With HSE06, we obtain for the complex formed by H at an interstitial site and Ti incorporated on the Hf sublattice in monoclinic hafnium dioxide (N↑ − N↓ equivalent to 1 μB at q = 0 and 0 μB at q = -1, higher-lying local minimum at q = 0) (remark: one charge is never the lowest (negative U); a lower electronic state was found; the host also self-traps holes; such energies were too low in their lab check) a vertical emission energy for radiative capture of a hole by the defect in charge state -1 of 1.13 eV.

With r2SCAN, we obtain for a near-interface Ge dangling bond with two Si and one Ge back-bonds at SiO2 on strain-relaxed Si0.5Ge0.5(001) (1.4 Å into the Si0.5Ge0.5 from interface 1, total charge +1, reaction: Ge-H → bare Ge + H in a nearby bond) (remark: one path at one site in one model; only H's modes are counted; the same calculation in HSE06 missed its lab check) a change in forward barrier height due to zero-point energy, for hydrogen of -0.070 eV, a zero-point vibrational energy (ZPVE) correction to the forward barrier height, deuterium case of -0.050 eV, a ZPE(transition state) − ZPE(final state) for hydrogen of -0.055 eV, a zero-point vibrational energy correction to the reverse activation barrier, deuterium isotope of -0.039 eV, a ZPE correction to ΔE_rxn with ordinary hydrogen (protium) of -0.015 eV and a zero-point energy correction to the reaction energy, with deuterium of -0.011 eV.

Calculations on the reaction NH3(g) + C2H5* → NH2* + C2H6(g) (exchange with a surface group; the molecule's H atom bonds to the surface group's C atom, and the rest of the molecule stays on the surface) at a surface Al atom on otherwise clean AlN(11-20) (H* on a neighboring N, 1.07 nm² periodic cell) with HSE06-D3(BJ)//r²SCAN+rVV10 (remark: not checked against measurements) yield an E(pre-reaction complex) − E(surface) − E(gas-phase reactant) of -1.78 eV and a final-state energy with the by-product desorbed, referenced to the isolated reactants of -0.90 eV.

With LAK on r²SCAN geometries, we obtain for a Zn atom (bonded to 4 O at 1.94 to 2.04 Å) in amorphous In-Zn oxide (In:Zn = 1:5) (defect-free, quenched sample 4) (remark: such values missed their lab check; a learned potential made the glass) a ⁶⁷Zn NQCC (C_Q) of -8.7 MHz.

Calculations on the loss of one H atom from adsorbed CH3CH2OH to the Ru(0001) surface, leaving CH2CH2OH* and H*, at a chlorine precoverage of 5.9 atoms per nm² (in-plane cell area 1.02 nm²) with harmonic transition-state theory on rev-vdW-DF2 (remark: this method missed its lab check on clean surfaces' barriers; the barrier may be too high, as the path starts above the reactants' lowest state; any barrier to entering the layer is left out) yield a base-10 logarithm of the reaction probability per incident gas molecule at 300 °C, if not blocked by the layer of -2.9.

Calculations on the reaction Si-Si + NH3 → Si-NH2 + H-Si of one molecule with one Si-Si bond in amorphous hydrogenated silicon-rich nitride (SiN:H) with 13 atomic percent hydrogen (simulation cell Si52N56H16) (attack on one representative Si center with 1 H, 2 N and 1 Si neighbors, breaking its 2.36 Å bond to Si with 3 N and 1 Si neighbors at 104°, 107° and 116° to that bond) with r²SCAN on r²SCAN+rVV10 geometries (remark: barely checked against measurements; the glass is a bond-switching model; probably about 0.2 eV too low, to judge by coupled cluster on molecules) yield an energy of the transition state with respect to the separated reactants (free molecule and glass) of 2.55 eV and an E_act with respect to the molecule's most favorable state next to the bond of 1.30 eV.

Calculations on Rh incorporated on the Si sublattice in zinc-blende silicon carbide (3C polytype, charge 0, spin 1/2, about C3v symmetry, nucleus: C with 3 Si at 1.86 Å and 1 Rh at 2.03 Å, 2.03 Å from the atom with the most spin) with HSE06 yield a smallest-magnitude principal value of the ¹³C hyperfine tensor of 11.2 MHz, a ¹³C hyperfine principal value A2 (intermediate in magnitude) of 11.2 MHz, a ¹³C hyperfine principal value Azz (largest in magnitude) of 65.2 MHz and a core-polarization correction to the ¹³C Fermi-contact hyperfine coupling of -20.2 MHz.

Calculations on an O atom (bonded to 1 In and 2 Ga; 2.59 Å from the defect) at an O vacancy with one H 2.8 Å away (charge -1; as H on metal; the missing O was bonded to 2 In and 2 Ga; the metals nearest to the vacant site are In at 1.8 Å, Ga at 1.9 Å, In at 2.2 Å, Ga at 2.5 Å and Ga at 3.6 Å) in a-In-Ga-O (cation ratio In:Ga = 2:1) with HSE06 on r²SCAN geometries (remark: such values missed their lab check; a learned potential made the glass; metals trap two of the electrons, and in HSE06 such forms are almost never as stable as charge +1; includes a lasting rearrangement of the glass) yield a C_Q(¹⁷O) of 4.82 MHz.